Simulation summary

La$_2$Cu$_4$Zn$_5$ (#69) | r2SCAN | bulk modulus K: 88 GPa
La$_3$FeSn (#99) | r2SCAN | bulk modulus K: 50 GPa